DFT results

- As2Ga2InP (No. 119): DFT-LDA lowest optical phonon at the zone centre (negative if imaginary) 56.98 cm⁻¹
- BP, 2D form: r2SCAN meta-GGA lowest optical phonon at the zone centre (negative if imaginary) 310.3 cm⁻¹